Within a learned potential, harmonic, on a structure that the potential relaxed and DFT didn't, tetragonal CsRb₂BN₂ (I4/mmm) is found to have a wavenumber of the lowest-lying q = 0 optical phonon computed with an ML potential (negative for an unstable mode) of 42 cm⁻¹, a highest Γ-point phonon frequency without LO-TO splitting (machine-learning potential) of 1628 cm⁻¹, a minimum phonon frequency over cell-doubling q-points with a machine-learned interatomic potential (negative values denote imaginary frequencies) of -19 cm⁻¹, a frequency of the most unstable phonon mode with a machine-learned interatomic potential (negative, or 0 if all modes are stable) of -19 cm⁻¹ and a MLIP maximum phonon frequency of 1699 cm⁻¹.